{"compound": "pristine Cu(111)", "system": "one impact of a neutral 25 eV Ar atom, incident perpendicular to a 0 K slab, targeted 0.1 Å from the middle of the widest opening between the top atoms, undeflected path passing 1.36 Å from one top Cu atom and 1.47 Å from another, depths positive below and negative above the uppermost host atom", "method": "r2SCAN molecular dynamics", "remark": "one trajectory, not a mean", "potential energy change at 1.2 fs [eV]": -0.03, "potential energy change at 7.1 fs [eV]": 0.01, "potential energy change at 13 fs [eV]": 0.37, "potential energy change at 19.1 fs [eV]": 1.92, "potential energy change at 25.5 fs [eV]": 7.29, "potential energy change at 30.1 fs [eV]": 13.15}
{"compound": "H-terminated Si0.5Ge0.5(100)-(2×1) (one H per dimer atom)", "system": "recoil ejection of SiH from the surface, SiH launched as a whole with 8.318 eV along the outward normal, its Si having 3 bonds to surface Ge and lying 1.47 Å below the outermost atom, 1.22 nm² surface cell, T = 0 K, single trajectory", "method": "r2SCAN molecular dynamics", "potential energy change at 86.1 fs [eV]": 6.24, "potential energy change at 107.34 fs [eV]": 6.57, "potential energy change at 138.43 fs [eV]": 6.82}